{"formula": "YMnInO5", "sg": "Pnma", "xc": "r2SCAN+U", "remark": "the magnetic order is undecided", "maximum local magnetic moment [μ_B]": 2.62, "magnetization [T]": 0.00, "energy advantage of parallel spin alignment over the best alternative arrangement [meV per magnetic atom]": 0.0}